compound, space group, theory, result, experiment
NaCrS2, #164, r2SCAN, net magnetic moment μ 0.75 μB/atom, -
LaYTaNbO8, P2, PBE, hole conductivity effective mass (directional harmonic mean) 1.875 m_0, -
FeSi, #216, r2SCAN, net magnetic moment μ 1.14 μB/atom, "FeSi (phase not stated): saturation moment per atom 0.1 μB (5 K, disordered alloy, per Fe atom, magnetisation measurements)"
ordered Hf0.5Zr0.5O2, #88, r2SCAN, atomic volume 11.1 Å^3/atom, -